We ran r2SCAN on Pd4NiPt4 (space group I4/mmm) and found that its electronic DOS in a window of about ±0.4 eV centered on the Fermi energy is 1.216 states/eV per atom, its spin polarisation near the Fermi level is -34.22 % and its highest spin moment of any atom is 1.108 μ_B.

When the Au_Co defect (site 3 of 3) in tetragonal Mn-Fe-Co compound Mn2Fe9Co5 (space group #123) (site fraction 1/10) is calculated with BEEF-vdW, the electronic DOS in a window of about ±0.4 eV centered on the Fermi energy is 0.857 states/eV per atom, the spin polarisation near the Fermi level is -3.48 %, the net spin magnetic moment per cell is 67.99 μ_B and the highest spin moment of any atom is 2.605 μ_B.

We ran r2SCAN on cubic U-In compound UIn3 (space group #221) and found that its electronic DOS in a window of about ±0.4 eV centered on the Fermi energy is 0.492 states/eV per atom and its highest spin moment of any atom is 2.508 μ_B. As measured, it has an ordered moment of 1 μB (AuCu3 type, for U, neutron diffraction or Mössbauer).

When cubic cobalt aluminum silicide CoAlSi (space group #216) is calculated with HSE06, the electronic DOS in a window of about ±0.4 eV centered on the Fermi energy is 0.487 states/eV per atom.

We ran HISS on monoclinic manganese cobalt tungsten germanide Mn6Co6WGe5 (space group #8) (dopants close together) and found that its electronic DOS in a window of about ±0.4 eV centered on the Fermi energy is 0.248 states/eV per atom, its spin polarisation near the Fermi level is -10.34 %, its net spin magnetic moment per cell is 54.49 μ_B and its highest spin moment of any atom is 3.913 μ_B.

When Sn substituting for Ti (14-fold site) in Ti4GeN2 (space group Cmcm) (1 in 24) is calculated with HSE06, the electronic DOS in a window of about ±0.4 eV centered on the Fermi energy is 0.369 states/eV per atom.

When monoclinic Ta-Nb-W-Mo compound TaNbW2Mo4 (space group #10) is calculated with PBEsol, the electronic DOS in a window of about ±0.4 eV centered on the Fermi energy is 0.475 states/eV per atom, the modulus of rigidity (Hill average) is 119.1 GPa, the Hill-averaged Young's modulus is 311.4 GPa, the frequency of the highest optical mode at Γ in the computed cell is 263.9 cm⁻¹, the VRH Poisson's ratio is 0.308 and the longitudinal sound speed in the polycrystalline material is 5.659 km s⁻¹.

We ran N12 on the Ag_Ir defect in trigonal Zr3IrRhAuZn3 (space group #143) (site fraction 1/6) and found that its electronic DOS in a window of about ±0.4 eV centered on the Fermi energy is 0.637 states/eV per atom.